Computed values

compound, space group, case, method, remark, net spin within the atom's Voronoi cell [electrons]
monoclinic HfO2, P21/c, "Sc on Hf's site next to interstitial H, charge -1, spin 1/2, about C1 symmetry, nucleus: Sc with 7 O at 2.10 to 2.23 Å and 1 H at 2.38 Å, part of the defect, 4.14 Å from the atom with the most spin", r2SCAN on HSE06 geometries, this charge is never the stable one, 0.016
4H-CSi, -, "Re substituting for Si (Re_Si), 4H polytype, charge +2, spin 1/2, on the quasi-cubic site of Si, about C1 symmetry, nucleus: Si with 4 C at 1.86 to 1.92 Å, 3.15 Å from the atom with the most spin, mean of 2 alike", PBEsol on HSE06 geometries, -, 0.015